| compound | system | theory | remark | result |
|---|---|---|---|---|
| the gas-phase reaction HfF4(NCMe) → HfF4 + MeCN | NCMe: acetonitrile | a collision-limit estimate on ωB97M-V//PBE0-D3(BJ) | not checked against measurements | log₁₀ of the upper-bound high-pressure-limit rate coefficient in s⁻¹ at 200 °C 8.4; log₁₀ of the upper-bound high-pressure-limit rate coefficient in s⁻¹ at 300 °C 9.9; log₁₀ of the upper-bound high-pressure-limit rate coefficient in s⁻¹ at 400 °C 11.0 |
| gas-phase reaction CoCl(CO)4 → CoCl(CO)3 + CO | - | a collision-limit estimate on ωB97M(2)//PBE0-D3(BJ) | not checked against measurements; far from the other functionals; a ground state's spin is unsure | log₁₀ of the upper-bound high-pressure-limit rate coefficient in s⁻¹ at 200 °C 1.4; log₁₀ of the upper-bound high-pressure-limit rate coefficient in s⁻¹ at 300 °C 4.4; log₁₀ of the upper-bound high-pressure-limit rate coefficient in s⁻¹ at 400 °C 6.6 |
| gas-phase reaction La(vinyl)Cl2 → LaCl2 + vinyl | - | a collision-limit estimate on CCSD(T)//PBE0-D3(BJ) | not checked against measurements | log₁₀ of the upper-bound high-pressure-limit rate coefficient in s⁻¹ at 200 °C -18.4; log₁₀ of the upper-bound high-pressure-limit rate coefficient in s⁻¹ at 300 °C -11.9; log₁₀ of the upper-bound high-pressure-limit rate coefficient in s⁻¹ at 400 °C -7.4 |
| the gas-phase reaction Zr(NHMe)(NMe2)3 → Zr(NMe2)3 + NHMe | - | a collision-limit estimate on CCSD(T)//PBE0-D3(BJ) | not checked against measurements | log₁₀ of the upper-bound high-pressure-limit rate coefficient in s⁻¹ at 200 °C -24.1; log₁₀ of the upper-bound high-pressure-limit rate coefficient in s⁻¹ at 300 °C -16.7; log₁₀ of the upper-bound high-pressure-limit rate coefficient in s⁻¹ at 400 °C -11.4 |
| gas-phase reaction ZnMeEt → ZnMe + Et | - | a collision-limit estimate on PBE0-D3(BJ) | not checked against measurements | log₁₀ of the upper-bound high-pressure-limit rate coefficient in s⁻¹ at 200 °C -11.0; log₁₀ of the upper-bound high-pressure-limit rate coefficient in s⁻¹ at 300 °C -5.9; log₁₀ of the upper-bound high-pressure-limit rate coefficient in s⁻¹ at 400 °C -2.2 |
| gas-phase reaction NbCl4(NCO) → NbCl4 + NCO | - | a collision-limit estimate on PBE0-D3(BJ) | not checked against measurements | log₁₀ of the upper-bound high-pressure-limit rate coefficient in s⁻¹ at 200 °C -14.7; log₁₀ of the upper-bound high-pressure-limit rate coefficient in s⁻¹ at 300 °C -8.8; log₁₀ of the upper-bound high-pressure-limit rate coefficient in s⁻¹ at 400 °C -4.7 |
| gas-phase reaction MgCp2(NH2Me) → MgCp2 + MeNH2 | - | a collision-limit estimate on CCSD(T)//PBE0-D3(BJ) | not checked against measurements; at the collision or kT/h limit | log₁₀ of the upper-bound high-pressure-limit rate coefficient in s⁻¹ at 300 °C 13.1 |
| gas-phase reaction SbMe2(hmds) → SbMe2 + hmds | hmds: bis(trimethylsilyl)amido | a collision-limit estimate on PBE0-D3(BJ) | not checked against measurements | log₁₀ of the upper-bound high-pressure-limit rate coefficient in s⁻¹ at 200 °C -9.6; log₁₀ of the upper-bound high-pressure-limit rate coefficient in s⁻¹ at 300 °C -4.3; log₁₀ of the upper-bound high-pressure-limit rate coefficient in s⁻¹ at 400 °C -0.6 |
| the gas-phase reaction [Y(NH2)3]2 → 2 Y(NH2)3 | - | a collision-limit estimate on ωB97M(2)//PBE0-D3(BJ) | not checked against measurements | log₁₀ of the upper-bound high-pressure-limit rate coefficient in s⁻¹ at 200 °C -11.1; log₁₀ of the upper-bound high-pressure-limit rate coefficient in s⁻¹ at 300 °C -5.6; log₁₀ of the upper-bound high-pressure-limit rate coefficient in s⁻¹ at 400 °C -1.8 |
| gas-phase reaction WCl(OH)5 → W(OH)5 + Cl | - | a collision-limit estimate on CCSD(T)//PBE0-D3(BJ) | not checked against measurements | log₁₀ of the upper-bound high-pressure-limit rate coefficient in s⁻¹ at 200 °C -12.8; log₁₀ of the upper-bound high-pressure-limit rate coefficient in s⁻¹ at 300 °C -7.6; log₁₀ of the upper-bound high-pressure-limit rate coefficient in s⁻¹ at 400 °C -4.0 |
| gas-phase reaction Mg(NHtBu)2 → Mg(NHtBu) + NHtBu | - | a collision-limit estimate on ωB97M(2)//PBE0-D3(BJ) | not checked against measurements | log₁₀ of the upper-bound high-pressure-limit rate coefficient in s⁻¹ at 200 °C -15.6; log₁₀ of the upper-bound high-pressure-limit rate coefficient in s⁻¹ at 300 °C -9.4; log₁₀ of the upper-bound high-pressure-limit rate coefficient in s⁻¹ at 400 °C -5.0 |
| gas-phase reaction SiH3(OtBu) → SiH3 + OtBu | - | a collision-limit estimate on CCSD(T)//PBE0-D3(BJ) | not checked against measurements | log₁₀ of the upper-bound high-pressure-limit rate coefficient in s⁻¹ at 200 °C -32.9; log₁₀ of the upper-bound high-pressure-limit rate coefficient in s⁻¹ at 300 °C -23.9; log₁₀ of the upper-bound high-pressure-limit rate coefficient in s⁻¹ at 400 °C -17.6 |
| gas-phase reaction [In(CF3)3]2 → 2 In(CF3)3 | - | a collision-limit estimate on ωB97M-V//PBE0-D3(BJ) | not checked against measurements; the dimer is a loose pair | log₁₀ of the upper-bound high-pressure-limit rate coefficient in s⁻¹ at 200 °C 12.8 |
| the gas-phase reaction ScCp2(NHMe) → ScCp2 + NHMe | - | a collision-limit estimate on r2SCAN-D4//PBE0-D3(BJ) | not checked against measurements | log₁₀ of the upper-bound high-pressure-limit rate coefficient in s⁻¹ at 200 °C -17.9; log₁₀ of the upper-bound high-pressure-limit rate coefficient in s⁻¹ at 300 °C -11.3; log₁₀ of the upper-bound high-pressure-limit rate coefficient in s⁻¹ at 400 °C -6.7 |
| gas-phase reaction SiF3(NHtBu) → SiF3 + NHtBu | - | a collision-limit estimate on CCSD(T)//PBE0-D3(BJ) | not checked against measurements | log₁₀ of the upper-bound high-pressure-limit rate coefficient in s⁻¹ at 200 °C -33.0; log₁₀ of the upper-bound high-pressure-limit rate coefficient in s⁻¹ at 300 °C -23.8; log₁₀ of the upper-bound high-pressure-limit rate coefficient in s⁻¹ at 400 °C -17.3 |
| the gas-phase reaction Mo(OtBu)4 → Mo(OtBu)3 + OtBu | - | a collision-limit estimate on r2SCAN-D4//PBE0-D3(BJ) | not checked against measurements; a ground state's spin is unsure | log₁₀ of the upper-bound high-pressure-limit rate coefficient in s⁻¹ at 200 °C -14.4; log₁₀ of the upper-bound high-pressure-limit rate coefficient in s⁻¹ at 300 °C -8.3; log₁₀ of the upper-bound high-pressure-limit rate coefficient in s⁻¹ at 400 °C -4.0 |
| gas-phase reaction Pb(OiPr)2 → Pb(OiPr) + OiPr | - | a collision-limit estimate on ωB97M-V//PBE0-D3(BJ) | not checked against measurements | log₁₀ of the upper-bound high-pressure-limit rate coefficient in s⁻¹ at 200 °C -10.9; log₁₀ of the upper-bound high-pressure-limit rate coefficient in s⁻¹ at 300 °C -5.6; log₁₀ of the upper-bound high-pressure-limit rate coefficient in s⁻¹ at 400 °C -1.8 |
| gas-phase reaction Ta(NEt)(NEtMe)3 → Ta(NEt)(NEtMe)2 + NEtMe | - | a collision-limit estimate on PBE0-D3(BJ) | not checked against measurements | log₁₀ of the upper-bound high-pressure-limit rate coefficient in s⁻¹ at 200 °C -19.5; log₁₀ of the upper-bound high-pressure-limit rate coefficient in s⁻¹ at 300 °C -12.4; log₁₀ of the upper-bound high-pressure-limit rate coefficient in s⁻¹ at 400 °C -7.5 |
| gas-phase reaction SiF4(NHMe2) → SiF4 + HNMe2 | - | a collision-limit estimate on PBE0-D3(BJ) | not checked against measurements | log₁₀ of the upper-bound high-pressure-limit rate coefficient in s⁻¹ at 200 °C 12.5 |
| the gas-phase reaction WHF5 → WF5 + H | - | a collision-limit estimate on PBE0-D3(BJ) | not checked against measurements | log₁₀ of the upper-bound high-pressure-limit rate coefficient in s⁻¹ at 200 °C -4.7; log₁₀ of the upper-bound high-pressure-limit rate coefficient in s⁻¹ at 300 °C -0.8; log₁₀ of the upper-bound high-pressure-limit rate coefficient in s⁻¹ at 400 °C 1.9 |
| gas-phase reaction GeCl(NMe2)3 → Ge(NMe2)3 + Cl | - | a collision-limit estimate on ωB97M(2)//PBE0-D3(BJ) | not checked against measurements | log₁₀ of the upper-bound high-pressure-limit rate coefficient in s⁻¹ at 200 °C -29.1; log₁₀ of the upper-bound high-pressure-limit rate coefficient in s⁻¹ at 300 °C -21.1; log₁₀ of the upper-bound high-pressure-limit rate coefficient in s⁻¹ at 400 °C -15.4 |
| gas-phase reaction Ir(iPr-amd)3 → Ir(iPr-amd)2 + iPr-amd | iPr-amd: N,N'-diisopropylacetamidinato | a collision-limit estimate on r2SCAN-D4//PBE0-D3(BJ) | not checked against measurements | log₁₀ of the upper-bound high-pressure-limit rate coefficient in s⁻¹ at 200 °C -7.5; log₁₀ of the upper-bound high-pressure-limit rate coefficient in s⁻¹ at 300 °C -2.1; log₁₀ of the upper-bound high-pressure-limit rate coefficient in s⁻¹ at 400 °C 1.6 |
| the gas-phase reaction BiH2(OH) → BiH2 + OH | - | a collision-limit estimate on CCSD(T)//PBE0-D3(BJ) | not checked against measurements | log₁₀ of the upper-bound high-pressure-limit rate coefficient in s⁻¹ at 200 °C -13.3; log₁₀ of the upper-bound high-pressure-limit rate coefficient in s⁻¹ at 300 °C -8.0; log₁₀ of the upper-bound high-pressure-limit rate coefficient in s⁻¹ at 400 °C -4.3 |
| gas-phase reaction GaF3(NMe3) → GaF3 + NMe3 | - | a collision-limit estimate on CCSD(T)//PBE0-D3(BJ) | not checked against measurements | log₁₀ of the upper-bound high-pressure-limit rate coefficient in s⁻¹ at 200 °C -2.5; log₁₀ of the upper-bound high-pressure-limit rate coefficient in s⁻¹ at 300 °C 1.1; log₁₀ of the upper-bound high-pressure-limit rate coefficient in s⁻¹ at 400 °C 3.6 |
| gas-phase reaction Ir(EtCp)(chd) → Ir(EtCp) + chd | chd: 1,3-cyclohexadiene | a collision-limit estimate on CCSD(T)//PBE0-D3(BJ) | not checked against measurements | log₁₀ of the upper-bound high-pressure-limit rate coefficient in s⁻¹ at 200 °C -30.1; log₁₀ of the upper-bound high-pressure-limit rate coefficient in s⁻¹ at 300 °C -21.1; log₁₀ of the upper-bound high-pressure-limit rate coefficient in s⁻¹ at 400 °C -14.7 |
| gas-phase reaction SiMe3(CH2tBu) → SiMe3 + CH2tBu | - | a collision-limit estimate on CCSD(T)//PBE0-D3(BJ) | not checked against measurements | log₁₀ of the upper-bound high-pressure-limit rate coefficient in s⁻¹ at 200 °C -20.2; log₁₀ of the upper-bound high-pressure-limit rate coefficient in s⁻¹ at 300 °C -13.1; log₁₀ of the upper-bound high-pressure-limit rate coefficient in s⁻¹ at 400 °C -8.2 |
| the gas-phase reaction Cr(CO)5(thf) → Cr(CO)5 + THF | thf: tetrahydrofuran | a collision-limit estimate on CCSD(T)//PBE0-D3(BJ) | not checked against measurements; the program warned about an electronic state | log₁₀ of the upper-bound high-pressure-limit rate coefficient in s⁻¹ at 200 °C 6.2; log₁₀ of the upper-bound high-pressure-limit rate coefficient in s⁻¹ at 300 °C 8.4; log₁₀ of the upper-bound high-pressure-limit rate coefficient in s⁻¹ at 400 °C 10.0 |
| gas-phase reaction InBr → In + Br | - | a collision-limit estimate on CCSD(T)//PBE0-D3(BJ) | not checked against measurements; spin-orbit coupling is treated only roughly | log₁₀ of the upper-bound high-pressure-limit rate coefficient in s⁻¹ at 200 °C -26.5; log₁₀ of the upper-bound high-pressure-limit rate coefficient in s⁻¹ at 300 °C -19.4; log₁₀ of the upper-bound high-pressure-limit rate coefficient in s⁻¹ at 400 °C -14.4 |
| gas-phase reaction AlCl2(NCO) → AlCl2 + NCO | - | a collision-limit estimate on CCSD(T)//PBE0-D3(BJ) | not checked against measurements | log₁₀ of the upper-bound high-pressure-limit rate coefficient in s⁻¹ at 200 °C -36.9; log₁₀ of the upper-bound high-pressure-limit rate coefficient in s⁻¹ at 300 °C -27.3; log₁₀ of the upper-bound high-pressure-limit rate coefficient in s⁻¹ at 400 °C -20.5 |
| the gas-phase reaction MoF3Cl2 → MoF2Cl2 + F | - | a collision-limit estimate on PBE0-D3(BJ) | not checked against measurements | log₁₀ of the upper-bound high-pressure-limit rate coefficient in s⁻¹ at 200 °C -21.1; log₁₀ of the upper-bound high-pressure-limit rate coefficient in s⁻¹ at 300 °C -14.4; log₁₀ of the upper-bound high-pressure-limit rate coefficient in s⁻¹ at 400 °C -9.8 |
| gas-phase reaction FeCl → Fe + Cl | - | a collision-limit estimate on CCSD(T)//PBE0-D3(BJ) | not checked against measurements; a ground state's spin is unsure; a large T1 diagnostic | log₁₀ of the upper-bound high-pressure-limit rate coefficient in s⁻¹ at 200 °C -17.0; log₁₀ of the upper-bound high-pressure-limit rate coefficient in s⁻¹ at 300 °C -11.5; log₁₀ of the upper-bound high-pressure-limit rate coefficient in s⁻¹ at 400 °C -7.5 |
| gas-phase reaction Zn(iPr)Cl → ZnCl + iPr | - | a collision-limit estimate on PBE0-D3(BJ) | not checked against measurements | log₁₀ of the upper-bound high-pressure-limit rate coefficient in s⁻¹ at 200 °C -9.0; log₁₀ of the upper-bound high-pressure-limit rate coefficient in s⁻¹ at 300 °C -4.2; log₁₀ of the upper-bound high-pressure-limit rate coefficient in s⁻¹ at 400 °C -0.8 |